crystal & system & method & remark & isotropic ¹⁷O HFCC [MHz] & axial component of the ¹⁷O hyperfine tensor, (A∥ − A_iso)/2 [MHz] & quadrupolar coupling constant χ of oxygen-17 [MHz] & net unpaired spin inside the atomic Voronoi polyhedron [electrons] \\
\hline
ferroelectric orthorhombic HfO₂ & Y–Ta defect pair (Y_Hf–Ta_Hf), charge +1, spin 1/2, about C1 symmetry, nucleus: O with 2 Hf at 2.11 to 2.15 Å, 1 Y at 2.37 Å and 1 O at 2.38 Å, with the most spin & DD-PBE0 on HSE06 geometries & the electron may be partly the host's own & -45.5 & -100 & -10.9 & 0.644 \\